First-principles data

Heusler MnCo2Sb (Fm-3m) by r2SCAN -> density 9.18 g/cm3, energy relative to competing phases -22 meV per atom, atomization energy per atom 3.97 eV/atom, density of states at the Fermi level 0.20 per eV per atom
CsTl4I5 (C2/m) by PBE -> density 5.48 g/cm3, energy relative to competing phases 8 meV per atom, atomization energy per atom 2.38 eV/atom
BaTe (F-43m) by r2SCAN -> density 3.67 g/cm3, energy relative to competing phases 329 meV per atom, atomization energy per atom 3.94 eV/atom; vs measured: BaTe (Fm-3m): cohesive energy 707 kJ/mol (heats of formation); BaTe (phase not stated): density 5.13 g/cm³ (cubic)
maldonite (BiAu2) by r2SCAN -> density 15.49 g/cm3, atomization energy per atom 3.02 eV/atom, density of states at the Fermi level 0.21 per eV per atom; vs measured: density 15.891 g/cm³ (maldonite, Cu2Mg type, 298 K, X-ray density)
TaSn2ScO6 (R3m) by r2SCAN+rVV10 -> density 6.80 g/cm3, energy relative to competing phases 127 meV per atom, atomization energy per atom 6.24 eV/atom
FeMn2LiC (P4/mmm) by r2SCAN -> density 4.82 g/cm3, atomization energy per atom 3.99 eV/atom, density of states at the Fermi level 0.059 per eV per atom
PbCuF8 (C2/m) by r2SCAN -> density 5.21 g/cm3, atomization energy per atom 2.95 eV/atom
CuTe (P21/c) by r2SCAN+rVV10 -> density 6.80 g/cm3, energy relative to competing phases 59 meV per atom, atomization energy per atom 3.33 eV/atom, density of states at the Fermi level 0.11 per eV per atom; vs measured: CuTe (Pmmn): density 7.1 g/cm³, cohesive energy 578 kJ/mol, or 3 eV per atom (heats of formation)
Ga3CuPt (P3m1) by r2SCAN+rVV10 -> density 9.93 g/cm3, energy relative to competing phases 58 meV per atom, atomization energy per atom 4.22 eV/atom, density of states at the Fermi level 0.20 per eV per atom
CuTl4O2I2 (Ibam) by r2SCAN -> density 7.16 g/cm3, energy relative to competing phases 58 meV per atom, atomization energy per atom 2.95 eV/atom
Mn3O2F2 (C2) by r2SCAN+U -> density 4.37 g/cm3
CoF4 (I4/mmm) by r2SCAN+U -> density 3.68 g/cm3, density of states at the Fermi level 0.096 per eV per atom
NiBa2F6 (I4/mmm) by r2SCAN+U -> density 5.54 g/cm3
IrSeBr (Pnma) by r2SCAN+rVV10 -> density 8.66 g/cm3, atomization energy per atom 4.24 eV/atom
CoRaO3 (P63/mmc) by r2SCAN+U -> density 7.89 g/cm3, energy relative to competing phases -56 meV per atom
Lu2BeSe4 (Fd-3m) by r2SCAN+rVV10 -> density 6.82 g/cm3, energy relative to competing phases 97 meV per atom, atomization energy per atom 5.08 eV/atom
PdNiMn2 (P4/mmm) by PBE -> density 8.65 g/cm3, energy relative to competing phases 38 meV per atom, atomization energy per atom 4.25 eV/atom, density of states at the Fermi level 0.17 per eV per atom
SiClF3 (P21/c) by r2SCAN+rVV10 -> density 2.27 g/cm3, atomization energy per atom 4.67 eV/atom
V2ScSb (Fm-3m) by r2SCAN -> density 6.22 g/cm3, atomization energy per atom 4.35 eV/atom
TcNbBaKO6 (F-43m) by r2SCAN -> density 5.94 g/cm3, atomization energy per atom 5.86 eV/atom
Pb3CsO6 (Cm) by r2SCAN -> density 6.36 g/cm3, energy relative to competing phases 29 meV per atom, atomization energy per atom 3.71 eV/atom, density of states at the Fermi level 0.12 per eV per atom
Lu3MoO6(BO3) (P63) by r2SCAN -> density 7.99 g/cm3, energy relative to competing phases 27 meV per atom, atomization energy per atom 6.80 eV/atom
HfNiGe (Pnma) by r2SCAN -> density 11.33 g/cm3, energy relative to competing phases 37 meV per atom, atomization energy per atom 5.73 eV/atom, density of states at the Fermi level 0.12 per eV per atom
LiB9 (P63/mmc) by PBE -> density 2.32 g/cm3, energy relative to competing phases 315 meV per atom, atomization energy per atom 5.59 eV/atom, density of states at the Fermi level 0.18 per eV per atom
TmLiF4 (I41/a) by r2SCAN -> density 6.12 g/cm3, energy relative to competing phases -21 meV per atom
Na3O4 (P-4m2) by r2SCAN -> density 2.46 g/cm3, energy relative to competing phases 35 meV per atom, atomization energy per atom 3.10 eV/atom, density of states at the Fermi level 0.32 per eV per atom
H4P3O3Cl7 (P1) by r2SCAN+rVV10 -> density 1.93 g/cm3, energy relative to competing phases 103 meV per atom, atomization energy per atom 3.19 eV/atom
SnSrAg2Te4 (I222) by r2SCAN -> density 5.83 g/cm3, energy relative to competing phases 46 meV per atom, atomization energy per atom 3.07 eV/atom
Sn2V3Se2 (R-3m), ISPIN = 1 by r2SCAN -> density 6.94 g/cm3, atomization energy per atom 4.02 eV/atom, density of states at the Fermi level 0.562 per eV per atom
Rh4Ni4Mo (I4/mmm) by PBE -> density 10.68 g/cm3, energy relative to competing phases 24 meV per atom, atomization energy per atom 5.45 eV/atom, density of states at the Fermi level 1.23 per eV per atom
KBOS (Cmc21) by PBE -> density 1.90 g/cm3, energy relative to competing phases 20 meV per atom, atomization energy per atom 4.93 eV/atom
Cu4SiO4 (I-4m2) by r2SCAN -> density 4.40 g/cm3, energy relative to competing phases 132 meV per atom, atomization energy per atom 4.73 eV/atom